Calculated properties

DFT (r2SCAN) gives Rb₂Cs in P6₃/mmc (wavelength: 633, thickness: 10) a color coordinate a* of 0.00, a b* component in CIE L*a*b* color space of 10, a chroma in the L*a*b* color space of 10, a solar absorptance of a flat surface of 26 %, a luminous transmittance in daylight (10 nm film) of 92 % and a hyperbolic bandwidth of 0.00 eV.
DFT (PBEsol) predicts that Zn₂NiLi₆Si₃ in Imm2 (wavelength: 555, thickness: 10) has a color coordinate a* of -9, a b* component in CIE L*a*b* color space of -13, a chroma in the L*a*b* color space of 16, a solar absorptance of a flat surface of 44 %, a luminous transmittance in daylight (10 nm film) of 38 % and a hyperbolic bandwidth of 0.00 eV.